DFT results

m-hafnium dioxide, S_O-S_O pair, charge -1, spin 1/2, on the O site with 3 Hf at a mean 2.08 Å and the O site with 3 Hf at a mean 2.08 Å, about C1 symmetry, nucleus: S with 4 Hf at 2.40 to 3.09 Å and 1 O at 2.72 Å, part of the defect, 2.41 Å from the atom with the most spin
functional: DD-PBE0 on HSE06 geometries
remark: the isotropic part lacks core polarization
isotropic component of the sulfur-33 hyperfine interaction: 2.27 MHz
b(³³S) [A∥ = a + 2b]: -0.27 MHz

alpha-quartz silicon dioxide, S_O-Hf_Si pair, charge +1, spin 1/2, about C1 symmetry, nucleus: S with 1 Si at 2.13 Å and 1 Hf at 2.74 Å, part of the defect and with the most spin
functional: DFT-HSE06
remark: the isotropic part lacks core polarization
isotropic component of the sulfur-33 hyperfine interaction: 19.8 MHz
b(³³S) [A∥ = a + 2b]: 84.0 MHz

α-quartz germanium oxide (P3₁21, trigonal), S_O center, charge +1, spin 1/2, about C1 symmetry, nucleus: S with 2 Ge at 2.26 to 2.28 Å, part of the defect and with the most spin
functional: r2SCAN on HSE06 geometries
remark: a lower, rearranged state exists; the isotropic part lacks core polarization
isotropic component of the sulfur-33 hyperfine interaction: 52.0 MHz
b(³³S) [A∥ = a + 2b]: 76.9 MHz

diamond (carbon), S_C-S_C pair, charge -1, spin 1/2, about Cs symmetry, nucleus: S with 5 C at 1.79 to 1.92 Å and 1 S at 2.35 Å, part of the defect, 2.35 Å from the atom with the most spin
functional: r2SCAN on HSE06 geometries
remark: the isotropic part lacks core polarization
isotropic component of the sulfur-33 hyperfine interaction: 87.0 MHz
b(³³S) [A∥ = a + 2b]: 2.96 MHz